Computed values

formula, symmetry, system, method, result
PbMgO2, P4/nmm, -, LAK, theoretical band gap 2.2 eV
ordered In0.75Ga0.25P, Pm, -, r2SCAN meta-GGA, elastic Debye temperature 328.6 K
Ru, Fm-3m, "neutral H interstitial, 27-atom cell", DFT (PBEsol), density of states within about 0.4 eV of the Fermi level 0.954 states/eV per atom
YCl3, C2/m, "sheet, 2 layers", PBE+D3(BJ), electron affinity 3.4 eV